Computed values

A C-on-Si antisite defect complexed with a F atom occupying a C lattice site in 4H-silicon carbide (P63mc) (4H polytype, charge +2, spin 1/2, on the hexagonal site of Si and the quasi-cubic site of C, about Cs symmetry, nucleus: C with 1 C at 1.56 Å and 3 Si at 1.92 to 1.94 Å, 1.56 Å from the atom with the most spin, mean of 2 alike) was studied in HSE06, where its A(¹³C) principal value (smallest in magnitude) equals -18.4 MHz, its intermediate-magnitude principal value of the ¹³C hyperfine tensor equals -22.9 MHz, its principal ¹³C hyperfine coupling constant of largest magnitude equals -24.8 MHz and its core contribution to A_iso(¹³C) equals 0.81 MHz.